Measurements on AlSb (F-43m) find a smallest direct gap of 2.22 eV (single crystal, 300 K, p-type, electroreflectance).
Task: estimate the LC-ωPBE result for AlSb (P42/mnm) (-1% uniaxial strain along [110]).
Answer: theoretical direct band gap 5.340 eV, strain energy 0.906 meV/atom and axial stress under uniaxial loading (tensile positive) -0.581 GPa